{"compound": "Ti₃Ni₂Ru", "space_group": "P4/mmm", "method": "DFT (r2SCAN)", "nearest neighbours (Ti–Ni) [Å]": 2.59, "nearest neighbours (Ti–Ru) [Å]": 2.64}
{"compound": "Ba₆PdS₅", "space_group": "C2/m", "method": "r2SCAN+rVV10", "nearest neighbours (Ba–S) [Å]": 3.18, "nearest neighbours (Ba–Pd) [Å]": 3.22}
{"compound": "Sc₄MgRu₃", "space_group": "P4/mmm", "method": "DFT (r2SCAN)", "nearest neighbours (Sc–Ru) [Å]": 2.69, "nearest neighbours (Mg–Mg) [Å]": 3.23}
{"compound": "Sc₆Cu₂Ga", "space_group": "Immm", "method": "DFT (r2SCAN)", "nearest neighbours (Cu–Cu) [Å]": 2.37, "nearest neighbours (Sc–Cu) [Å]": 2.59, "nearest neighbours (Sc–Ga) [Å]": 2.83}
{"compound": "PdPt₄InGe", "space_group": "P4/mmm", "method": "DFT (r2SCAN)", "nearest neighbours (Pt–Ge) [Å]": 2.51, "nearest neighbours (Pd–In) [Å]": 2.82}
{"compound": "RbMnBeAs₂", "space_group": "I-4m2", "method": "DFT (r2SCAN)", "nearest neighbours (Be–As) [Å]": 2.43, "nearest neighbours (Mn–As) [Å]": 2.43, "nearest neighbours (Rb–As) [Å]": 3.59}
{"compound": "La₂Pd₁₅Ag₂", "space_group": "R-3m", "method": "DFT (r2SCAN)", "nearest neighbours (Pd–Pd) [Å]": 2.63, "nearest neighbours (Ag–Ag) [Å]": 2.67, "nearest neighbours (La–Pd) [Å]": 3.18}
{"compound": "strontium ferrate(IV)", "space_group": "C2/m", "method": "r2SCAN+U", "nearest neighbours (O–O) [Å]": 1.48, "nearest neighbours (Fe–O) [Å]": 1.84, "nearest neighbours (Sr–O) [Å]": 2.46}
{"compound": "CuCo₂Cr₆Se₁₂", "space_group": "C2/m", "method": "DFT (r2SCAN)", "nearest neighbours (Cr–Se) [Å]": 2.49, "nearest neighbours (Co–Se) [Å]": 2.51, "nearest neighbours (Cu–Se) [Å]": 2.56}
{"compound": "CaMgPt₂Ga", "space_group": "I-4m2", "method": "DFT (r2SCAN)", "nearest neighbours (Mg–Pt) [Å]": 2.60, "nearest neighbours (Pt–Ga) [Å]": 2.60, "nearest neighbours (Ca–Pt) [Å]": 3.17}
{"compound": "C₂H₅Cl₃O", "space_group": "Pca2₁", "method": "r2SCAN+rVV10", "nearest neighbours (H–O) [Å]": 0.99, "nearest neighbours (C–H) [Å]": 1.09, "nearest neighbours (C–Cl) [Å]": 1.77}
{"compound": "Co₃Al₂Si₃O₁₂", "space_group": "Ia-3d", "method": "r2SCAN+U", "nearest neighbours (Si–O) [Å]": 1.64, "nearest neighbours (Al–O) [Å]": 1.89, "nearest neighbours (Co–O) [Å]": 2.21}
{"compound": "Y₅MgAl₃", "space_group": "P6₃/mcm", "method": "DFT (r2SCAN)", "nearest neighbours (Y–Al) [Å]": 3.02, "nearest neighbours (Y–Mg) [Å]": 3.22, "nearest neighbours (Y–Y) [Å]": 3.26}
{"compound": "Li₃PtIn₃O₈", "space_group": "R-3m", "method": "DFT (r2SCAN)", "nearest neighbours (Pt–O) [Å]": 2.03, "nearest neighbours (In–O) [Å]": 2.17, "nearest neighbours (Li–O) [Å]": 2.22}
{"compound": "La₂InBi₄", "space_group": "P-4m2", "method": "r2SCAN+rVV10", "nearest neighbours (In–Bi) [Å]": 2.97, "nearest neighbours (Bi–Bi) [Å]": 3.25, "nearest neighbours (La–Bi) [Å]": 3.40}
{"compound": "Sr6Sn2ON", "space_group": "Fm-3m", "method": "r2SCAN+rVV10", "nearest neighbours (Sr–N) [Å]": 2.56, "nearest neighbours (Sr–O) [Å]": 2.60, "nearest neighbours (Sr–Sn) [Å]": 3.65}
{"compound": "Fe₇Sn₈", "space_group": "P2/m", "method": "DFT (r2SCAN)", "nearest neighbours (Fe–Sn) [Å]": 2.61}
{"compound": "Rb₂HgBrCl₃", "space_group": "Immm", "method": "r2SCAN+rVV10", "nearest neighbours (Hg–Cl) [Å]": 2.62, "nearest neighbours (Hg–Br) [Å]": 2.73, "nearest neighbours (Rb–Cl) [Å]": 3.19}
{"compound": "Y₆CoSb₂", "space_group": "P-62m", "method": "r2SCAN+rVV10", "nearest neighbours (Y–Co) [Å]": 2.85, "nearest neighbours (Y–Sb) [Å]": 3.20}
{"compound": "CaPd₇Sb₂", "space_group": "I4/mmm", "method": "DFT (r2SCAN)", "nearest neighbours (Pd–Sb) [Å]": 2.62, "nearest neighbours (Ca–Pd) [Å]": 2.89}
{"compound": "CuCoTe₄", "space_group": "C2/m", "method": "DFT (r2SCAN)", "nearest neighbours (Co–Te) [Å]": 2.53, "nearest neighbours (Cu–Te) [Å]": 2.56}
{"compound": "Y8PtAs3Te4", "space_group": "R-3m", "method": "r2SCAN+rVV10", "nearest neighbours (Y–Pt) [Å]": 2.82, "nearest neighbours (Y–As) [Å]": 2.87, "nearest neighbours (Y–Te) [Å]": 3.11}
{"compound": "C₂H₉Cl₂NNiO₄", "space_group": "P2₁", "method": "r2SCAN+U+rVV10", "nearest neighbours (H–O) [Å]": 0.97, "nearest neighbours (N–H) [Å]": 1.03, "nearest neighbours (H–C) [Å]": 1.09, "nearest neighbours (C–O) [Å]": 1.26, "nearest neighbours (Ni–O) [Å]": 2.04, "nearest neighbours (H–Cl) [Å]": 2.12}
{"compound": "LiH2At", "space_group": "Cmcm", "method": "r2SCAN+rVV10", "nearest neighbours (H–H) [Å]": 0.75, "nearest neighbours (Li–At) [Å]": 2.88}